First-principles data

* UBi (Pm-3m): PBEsol ΔEf 0.3 eV atom⁻¹ [measured: UBi (Fm-3m): formation enthalpy = -73.6 kJ/mol (298 K)]
* AuCu₂Al (P4/mmm): LAK (remark: doubtful: it includes the strain energy of another functional's geometry) ΔEf -0.2 eV atom⁻¹